Simulation summary

[RPBE] monoclinic Pd5 Se2 [#15] (remark: −0.27 eV on another face): adsorption energy of S by RPBE = -0.51 eV
[RPBE] (131)-oriented orthorhombic Ca1 Ge2 Ni1 surface [#63], slab: large: adsorption energy of S by RPBE = -1.343 eV
[RPBE] (103)-oriented tetragonal Ag1 Hf2 surface [#139], slab: large: adsorption energy of S by RPBE = -3.19 eV
[RPBE] (001)-oriented orthorhombic Cu3Ge surface: adsorption energy of S by RPBE = -0.702 eV
[RPBE] SmRhIn2 [Cmcm], (112) surface: adsorption energy of S by RPBE = -1.40 eV
[RPBE] (211)-oriented orthorhombic B4 Ni1 Tm1 surface [#55]: adsorption energy of S by RPBE = -2.06 eV
[RPBE] (111)-oriented orthorhombic B1 Ni1 surface [#63]: adsorption energy of S by RPBE = -1.02 eV
[RPBE] (114)-oriented tetragonal Fe1 Pd7 surface [#139]: adsorption energy of S by RPBE = -1.25 eV
[RPBE] (331)-oriented half-Heusler MgCuSn surface, slab: large: adsorption energy of S by RPBE = -1.62 eV
[RPBE] orthorhombic Al1 Pd4 Si1 [#26], slab: large (remark: −0.80 eV on another face): adsorption energy of S by RPBE = -1.307 eV
[RPBE] (110)-oriented tetragonal As2 Nb1 Ni4 surface [#136], slab: large: adsorption energy of S by RPBE = -2.46 eV
[RPBE] Cu2AuInBi2 [Cmcm], (021) surface (remark: relaxed again to a volume 9% larger than its try's): adsorption energy of S by RPBE = -0.63 eV
[RPBE] hexagonal Ni12 P7 Y2 [#174] (remark: −1.65 eV on another face): adsorption energy of S by RPBE = -1.90 eV
[RPBE] (10-11)-oriented rhombohedral Be17 Nb2 surface [#166], slab: large: adsorption energy of S by RPBE = -2.57 eV
[RPBE] NiAs-type PtSb [#194]: adsorption energy of S by RPBE = 0.23 eV
[RPBE] (100)-oriented orthorhombic Co1 Pd2 Te2 surface [#72], slab: large: adsorption energy of S by RPBE = -2.298 eV